one-shot HSE06 on r2SCAN+rVV10 orbitals and geometries gives a free-standing (011) film of 8 cation layers cut from polar orthorhombic (Pca21) ZrO2 (polar axis c, 1×2 cell, with 3 × (OH⁻ added on the positive face and H⁺ added on the negative face) per 76 Å² cell) (remark: not checked against measurements) an energy of the crystal that it was cut from relative to the bulk monoclinic (P21/c) phase of 62.4 meV per cation.